Computed values

- vapor-phase Fe(CO)(NO)2 splitting into neutral Fe(NO)2 and CO fragments: B2GP-PLYP-D3(BJ)//ωB97X-D3(BJ) (remark: not checked against measurements) bond dissociation energy (BDE) at 0 K 0.87 eV
- gas-phase dissociation NbCl4(NHMe) → NbCl3(NHMe) + Cl: PBE0-D3(BJ)//ωB97X-D3(BJ) (remark: not checked against measurements) bond dissociation energy (BDE) at 0 K 3.01 eV
- vapor-phase Rh(N2) splitting into one rhodium atom and N2: CCSD(T)//ωB97X-D3(BJ) (remark: not checked against measurements; a ground state's spin is unsure; an atom's spin-orbit lowering may be too small) bond dissociation energy (BDE) at 0 K 0.82 eV
- gas-phase bond fission of VOBr2 yielding VOBr + Br: CCSD(T)//ωB97X-D3(BJ) (remark: not checked against measurements; some of this molecule's thresholds have a large triples correction) bond dissociation energy (BDE) at 0 K 3.57 eV
- gas-phase dissociation dmamp → (CH3)2NCH2C(O)CH3 + CH3, parent molecule: 1-dimethylamino-2-methyl-2-propoxyl radical: r²SCAN-D4//ωB97X-D3(BJ) (remark: not checked against measurements) bond dissociation energy (BDE) at 0 K 0.33 eV
- gas-phase bond fission of SiH2I2 yielding SiH2I + I: ωB97M-V//ωB97X-D3(BJ) (remark: not checked against measurements) bond dissociation energy (BDE) at 0 K 3.04 eV
- gas-phase bond fission of RhBr2 yielding RhBr + Br: r²SCAN-D4//ωB97X-D3(BJ) (remark: not checked against measurements) bond dissociation energy (BDE) at 0 K 2.95 eV
- the gas-phase dissociation CBr2 → CBr + Br: r²SCAN-D4//ωB97X-D3(BJ) (remark: not checked against measurements) bond dissociation energy (BDE) at 0 K 2.78 eV
- vapor-phase IrO(OH)2 splitting into neutral IrO(OH) and OH fragments: CCSD(T)//ωB97X-D3(BJ) (remark: not checked against measurements) bond dissociation energy (BDE) at 0 K 2.75 eV
- gas-phase bond fission of SbCl3(PH3) yielding SbCl2(PH3) + Cl: r²SCAN-D4//ωB97X-D3(BJ) (remark: not checked against measurements) bond dissociation energy (BDE) at 0 K 3.41 eV
- gas-phase bond fission of WF2Cl yielding WFCl + F: B2GP-PLYP-D3(BJ)//ωB97X-D3(BJ) (remark: not checked against measurements; a ground state's spin is unsure) bond dissociation energy (BDE) at 0 K 5.46 eV
- the gas-phase dissociation InMe2(CH2tBu) → InMe2 + CH2tBu: B2GP-PLYP-D3(BJ)//ωB97X-D3(BJ) (remark: not checked against measurements) bond dissociation energy (BDE) at 0 K 2.59 eV
- gas-phase dissociation VEtCl3 → VEtCl2 + Cl: B2GP-PLYP-D3(BJ)//ωB97X-D3(BJ) (remark: not checked against measurements; spin-contaminated) bond dissociation energy (BDE) at 0 K 3.33 eV
- gas-phase bond fission of GaH3(CO) yielding GaH2(CO) + H: ωB97M-V//ωB97X-D3(BJ) (remark: not checked against measurements) bond dissociation energy (BDE) at 0 K 3.26 eV
- gas-phase dissociation GaMe(CF3) → GaMe + CF3: ωB97M-V//ωB97X-D3(BJ) (remark: not checked against measurements) bond dissociation energy (BDE) at 0 K 1.44 eV
- the gas-phase dissociation GaH(OH2) → Ga(OH2) + H: PBE0-D3(BJ)//ωB97X-D3(BJ) (remark: not checked against measurements) bond dissociation energy (BDE) at 0 K 2.74 eV
- vapor-phase InF2(NH2) splitting into neutral InF2 and NH2 fragments: CCSD(T)//ωB97X-D3(BJ) (remark: not checked against measurements) bond dissociation energy (BDE) at 0 K 2.96 eV
- gas-phase dissociation GaH2(OSiMe3) → GaH2 + OSiMe3: B2GP-PLYP-D3(BJ)//ωB97X-D3(BJ) (remark: not checked against measurements) bond dissociation energy (BDE) at 0 K 4.90 eV
- the gas-phase dissociation AlMe2(GeH3) → AlMe(GeH3) + CH3: B2GP-PLYP-D3(BJ)//ωB97X-D3(BJ) (remark: not checked against measurements) bond dissociation energy (BDE) at 0 K 3.37 eV
- gas-phase bond fission of PtF6 yielding PtF5 + F: r²SCAN-D4//ωB97X-D3(BJ) (remark: not checked against measurements) bond dissociation energy (BDE) at 0 K 2.82 eV
- gas-phase dissociation Si(OMe)4 → Si(OMe)3 + OCH3: CCSD(T)//ωB97X-D3(BJ) (remark: not checked against measurements) bond dissociation energy (BDE) at 0 K 5.42 eV
- splitting of NbBr(g) into atomic niobium and atomic bromine: CCSD(T)//ωB97X-D3(BJ) (remark: not checked against measurements; includes a large, rough spin-orbit shift) bond dissociation energy (BDE) at 0 K 3.89 eV
- gas-phase dissociation FeMe → Fe + CH3: CCSD(T)//ωB97X-D3(BJ) (remark: not checked against measurements; spin-contaminated) bond dissociation energy (BDE) at 0 K 1.69 eV
- gas-phase bond fission of InHF yielding InF + H: PBE0-D3(BJ)//ωB97X-D3(BJ) (remark: not checked against measurements) bond dissociation energy (BDE) at 0 K 0.70 eV
- gas-phase bond fission of IrCl2(NH2) yielding IrCl(NH2) + Cl: PBE0-D3(BJ)//ωB97X-D3(BJ) (remark: not checked against measurements; includes a large, rough spin-orbit shift; a ground state's spin is unsure) bond dissociation energy (BDE) at 0 K 3.25 eV
- the gas-phase dissociation Ti(NEt2) → Ti + NEt2: PBE0-D3(BJ)//ωB97X-D3(BJ) (remark: not checked against measurements; a ground state's spin is unsure) bond dissociation energy (BDE) at 0 K 3.08 eV
- the gas-phase dissociation GeH3Cl → GeH3 + Cl: B2GP-PLYP-D3(BJ)//ωB97X-D3(BJ) (remark: not checked against measurements) bond dissociation energy (BDE) at 0 K 4.08 eV
- gas-phase dissociation Zr(OMe) → Zr + OCH3: r²SCAN-D4//ωB97X-D3(BJ) (remark: not checked against measurements; an atom's spin-orbit lowering may be too small) bond dissociation energy (BDE) at 0 K 4.69 eV
- gas-phase bond fission of MoClBr3 yielding MoClBr2 + Br: PBE0-D3(BJ)//ωB97X-D3(BJ) (remark: not checked against measurements) bond dissociation energy (BDE) at 0 K 2.88 eV
- gas-phase dissociation SiMe2F2 → SiMe2F + F: B2GP-PLYP-D3(BJ)//ωB97X-D3(BJ) (remark: not checked against measurements) bond dissociation energy (BDE) at 0 K 6.96 eV
- the gas-phase dissociation CH2FCHF2 → CHF2CH2 + F, parent molecule: 1,1,2-trifluoroethane: CCSD(T)//ωB97X-D3(BJ) (remark: not checked against measurements) bond dissociation energy (BDE) at 0 K 4.73 eV
- gas-phase dissociation Mo(CO)(PMe3) → Mo(CO) + PMe3: PBE0-D3(BJ)//ωB97X-D3(BJ) (remark: not checked against measurements) bond dissociation energy (BDE) at 0 K 1.67 eV